First-principles data

When the reaction N-H* + SbCl3 → N-SbCl2* + HCl (first ligand exchange) on β-Si3N4(0001) with 6.0 NH2 and 6.0 NH per nm² (1.50 nm² cell) is calculated with r2SCAN+rVV10, the Sb-N bond length of the newly formed bond in the product is 2.00 Å.